First-principles data

Within DFT-PBEsol, Ta6PtAl in P-4m2 (on the lattice of Mo6PtAl) is found to have a mean distance to the nearest neighbour of 2.535 Å and a mean distance from the Ta site to its 14 nearest neighbours of 2.873 Å.